Simulation summary

HSE06 run on F_i in amorphous InGaZnO4 with a low mass density of 5.53 g/cm³, site of a twofold-coordinated fluoride anion at charge -1, F–Ga and F–In distances of 1.94 and 2.17 Å respectively, Fermi energy at the conduction band edge, with respect to ½F2 (remark: a learned potential made the glass; not checked against measurements; one site in one model) finished: E_f (q = -1) = -3.53 eV
ωB97M-V//ωB97X-D3(BJ) run on protolytic elimination of HBr from NbBr5 + HCl to form NbBr4Cl in the gas phase (remark: this method missed its lab check on activation energies) finished: ΔH‡(298 K) relative to separated reactants on the singlet surface = 21.1 kJ mol⁻¹
transition-state theory on PBE0-D3(BJ) run on gas-phase reaction S(OiPr)2 → SH(OiPr) + Me2CO (remark: not checked against measurements) finished: log10 of the high-pressure-limit unimolecular rate constant k∞ in s⁻¹ at 200 °C = -9.0, log10 of the high-pressure-limit unimolecular rate constant k∞ in s⁻¹ at 300 °C = -5.0, log10 of the high-pressure-limit unimolecular rate constant k∞ in s⁻¹ at 400 °C = -2.2
r2SCAN+rVV10 run on single-layer MoS2 sheet with 0.7 sulfur atoms removed per square nanometer and 2 O put in place of each, 1.40 nm² slab cell finished: N_broken (back bonds, per cell) = 0.0
HSE06 on r2SCAN geometries run on cubic BN [F-43m], zinc replacing boron at the intrinsic stacking fault on the (111) plane, net charge -1 e (remark: not checked against measurements) finished: dopant segregation energy at the site closest to the fault plane, taken from the side of the polar fault with the lower dopant energy, negative values meaning segregation is favored = -0.284 eV
rev-vdW-DF2 run on MoF4(ads) → MoF3(ads) + F(ads) on the Mo(110) surface finished: Mo-F separation at the saddle point for the dissociating bond = 2.97 angstrom, transition-state imaginary-mode wavenumber with immobile slab atoms, sign dropped = 81 cm⁻¹, Bader charge on the adsorbate in the transition state (net) = -1.72 e, ZPE correction to the forward barrier = -0.02 eV
PBEsol on r2SCAN+rVV10 geometries run on unsupported 7-cation-layer (001) slab cleaved from ferroelectric o-ZrO2 (Pca21), polar axis along c, clean surfaces, labeled by the as-cut polarization (remark: not checked against measurements; the film left that phase as it relaxed, and what it became depends on the search) finished: surface excess energy per unit area relative to the parent crystal, averaged over both sides = 1.448 J/m², relative energy ΔE referenced to monoclinic P21/c bulk = 397.0 meV per cation, E_vac(P+ face) − E_vac(P− face) = 0.04 eV
r2SCAN+rVV10 with PBEsol's Born charges and ε∞ run on rutile TiO2 with 2 Al for Ti and 1 O vacancy in 16 formula units, lowest arrangement found, (001) film at 0% biaxial strain, space group Fmm2, the ideal rutile cell's axes a ≤ b, single domain at 0 K and fixed strain (remark: this method missed its lab check; a very soft mode makes the permittivity uncertain normal to the film; functionals disagree over twofold along one direction; functionals disagree on whether it's polar; the cell is polar, so this may be a frozen ferroelectric's response; undoped rutile TiO2 comes out much too soft) finished: minimum principal static relative permittivity = 63.1, intermediate principal static dielectric constant = 128, largest principal static dielectric constant = 930